oxygen adsorbed on Mo(110) after dosing 3 L O₂ at 350 K | kinetic Monte Carlo on BEEF-vdW (VASP) | surface coverage of O atoms 0.47 ML
oxygen on Rh_ML/Ir(111) exposed to 1000 L O₂ at 400 K | kinetic Monte Carlo on PET-MAD (a learned potential) | surface coverage of O atoms 0.75 ML